Computed values

crystal & space group & case & theory & remark & result \\
\hline
wurtzite AlN & P63mc & Ga on Al's site next to Li on Al's site, charge 0, spin 1, about Cs symmetry, nucleus: Al with 4 N at 1.87 to 1.92 Å, 1.92 Å from the atom with the most spin & r2SCAN on HSE06 geometries & - & aluminum-27 nuclear quadrupole coupling eQV_zz/h 5.67 MHz; Voronoi atomic spin population ρ -0.002 electrons \\
HfZrO4 & Pc & Al on Hf's site next to Y on Zr's site, polar orthorhombic phase, Hf and Zr in alternate (001) planes, charge -1, spin 1/2, about C1 symmetry, nucleus: Al with 6 O at 1.91 to 2.02 Å, part of the defect, 1.93 Å from the atom with the most spin & HSE06 & this charge is never the stable one & aluminum-27 nuclear quadrupole coupling eQV_zz/h 3.18 MHz; asymmetry parameter η 0.67; Voronoi atomic spin population ρ -0.009 electrons; N$_{s}$↑ − N$_{s}$↓ in the atom's PAW sphere -0.003 electrons; site-projected net spin of p character (PAW sphere) -0.005 electrons; d-projected spin magnetization within the atom's PAW sphere -0.001 electrons \\
corundum (alumina) & - & Zn at the Al position next to Cl at the O position (Zn$_{Al}$–Cl$_{O}$), charge +1, spin 1/2, about C1 symmetry, nucleus: Al with 6 O at 1.85 to 1.96 Å, 1.96 Å from the atom with the most spin & DD-PBE0 on HSE06 geometries & - & aluminum-27 nuclear quadrupole coupling eQV_zz/h 4.85 MHz; Voronoi atomic spin population ρ -0.005 electrons \\
bixbyite indium oxide & Ia-3 & N at the O position next to Al at the In position (N$_{O}$–Al$_{In}$), charge 0, spin 1/2, on the In site with 6 O at a mean 2.18 Å, about C1 symmetry, nucleus: Al with 5 O at 1.96 to 2.02 Å and 1 N at 2.01 Å, part of the defect, 2.01 Å from the atom with the most spin & HSE06 & - & aluminum-27 nuclear quadrupole coupling eQV_zz/h -5.95 MHz; asymmetry parameter η 0.68; Voronoi atomic spin population ρ -0.006 electrons; N$_{s}$↑ − N$_{s}$↓ in the atom's PAW sphere -0.003 electrons; site-projected net spin of p character (PAW sphere) -0.004 electrons; d-projected spin magnetization within the atom's PAW sphere -0.001 electrons \\
hafnium oxide (HfO$_{2}$) & Pca2$_{1}$ & N at the O position next to Al at the Hf position (N$_{O}$–Al$_{Hf}$), charge +1, spin 1/2, on the O site with 3 Hf at a mean 2.10 Å, about C1 symmetry, nucleus: Al with 4 O at 1.81 to 2.02 Å and 1 N at 1.93 Å, part of the defect, 1.93 Å from the atom with the most spin & r2SCAN on HSE06 geometries & the electron may be partly the host's own & aluminum-27 nuclear quadrupole coupling eQV_zz/h -9.97 MHz; Voronoi atomic spin population ρ -0.006 electrons \\
HfSiO4 & I41/amd & Al on Si's site next to Y on Hf's site, charge -1, spin 1/2, about Cs symmetry, nucleus: Al with 4 O at 1.70 to 1.79 Å, part of the defect, 1.79 Å from the atom with the most spin & PBEsol on HSE06 geometries & the sign means little, as η is near 1 & aluminum-27 nuclear quadrupole coupling eQV_zz/h -12.3 MHz \\